Calculated properties

We ran r2SCAN+rVV10 on Bi3SbTe6 (Pm) and found that its net magnetization is 0.00 Bohr magnetons per atom.